{"formula": "C", "sg": "Fd-3m", "case": "Cl on C's site, charge +2, 1 unpaired electron", "xc": "hybrid DFT (HSE06)", "remark": "from a small supercell, whose images affect the defect strongly", "Cl–C distance to the 3 nearest C neighbors [angstrom]": 1.71, "4th shortest Cl–C interatomic distance [angstrom]": 2.01}